crystal	case	theory	remark	C 1s ΔBE due to the defect (initial state, single atom, r = 0.0 Å from the defect centre) [eV]	defect-induced initial-state Si 2p binding-energy shift averaged over 3 atoms 1.8 Å from the defect center [eV]	Si 2p ΔBE due to the defect (initial state, single atom, r = 3.0 Å from the defect centre) [eV]	defect-induced ΔEB(C 1s) (initial state, averaged over 2 atoms 3.0 Å from the defect center, lower of 2 distinct values there) [eV]	initial-state ΔBE(C 1s) due to the defect (avg. of 2 atoms, higher ΔBE of 2 site types 3.0 Å from defect center) [eV]	defect-induced initial-state C 1s binding-energy shift for one atom 3.1 Å from the defect center (lower-valued of 2 site types at that distance) [eV]
model 2 of SiO₂ on polar 4H-SiC surfaces	C dangling bond (backed by three Si) (charge -1; 0.8 Å into the 4H-SiC from the interface at the C face (000-1) of 4H-SiC; nearest its centre are C at 0.0 Å, Si at 1.8 Å and Si at 1.8 Å) in a stack	PBEsol on HSE06 geometries	atoms' shifts narrowly missed their lab check; one small model of the interface	-1.76	-0.88	-0.47	-0.63	-0.54	-0.61